{"formula": "BeS2", "sg": "P-421m", "xc": "HSE", "remark": "without LO-TO splitting", "top optical phonon [cm⁻¹]": 626}